Calculated properties

Task: estimate the r²SCAN+rVV10 result for BiNpCl6 (space group R-3).
Answer: ΔHf -1.8 eV per atom

Task: estimate the r²SCAN+rVV10 shifted to the HSE06 gap result for PbTcO4F (space group C2/m).
Answer: refractive index n (λ → ∞) 1.99, ε∞ 3.98, n(589 nm) 2.08, long-wavelength refractive-index anisotropy 0.047, double refraction for 589 nm light 0.061 and reciprocal dispersive power 15

Q: What does r²SCAN give for Y4W2Zn3C3 (space group C2/c)?
A: The V/N is 17 A^3/atom.

Q: What does r²SCAN give for lithium nitridoborate (Li3BN2) (space group P4_2/mnm)?
A: The N quadrupolar coupling magnitude is 0.424 MHz and the highest ν_NQR(N) is 0.374 MHz.